| Formula | Symmetry | Method | Atomic volume [A^3/atom] |
|---|---|---|---|
| SrAg2SiTe4 | I222 | HSE06 | 31.2 |